DFT results

Calculations on the band of the Si-H stretch of SiH bonded to three Si (the higher in wavenumber of 2 such; 2 modes per cell) at the reacting site after the step Si-H* + Hf(NEtMe)4 → Si-Hf(NEtMe)3* + HNEtMe on H-passivated Si(111) surface with one H bonded to each top-layer Si (cell area 1.2 nm²) with GGA-PBEsol (remark: not checked against measurements; the product may have lower forms) yield a per-cell infrared absorption intensity for light polarized normal to the surface of 15 km/mol.

With GGA-PBEsol, we obtain for the band of the antisymmetric Si-N stretch of NH bonded to two Si (one mode per cell) at the reacting site after the step N-H* + SiMe2(NMe2)2 → N-SiMe(NMe2)2* + CH4 on β-Si<sub>3</sub>N<sub>4</sub>(0001) with 6.0 NH<sub>2</sub>/nm² and 6.0 NH/nm² (cell area 1.5 nm²) (remark: not checked against measurements; the product may have lower forms; rough, from few k-points) an infrared intensity per cell, sum of the two in-plane polarizations of 210 km/mol.

With GGA-PBEsol, we obtain for the band of the O-H stretch of hydrogen-bonded OH bonded to Si (the higher in wavenumber of 2 such; one mode per cell) at the reacting site before the step O-H* + SiMe2(NMe2)2 → O-SiMe(NMe2)2* + CH4 on amorphous SiO2 with 4.1 OH per nm² (1.5 nm² cell) (remark: not checked against measurements; one small patch, and a learned potential made the glass; rough, from few k-points) an infrared intensity per cell, sum of the two in-plane polarizations of 650 km/mol.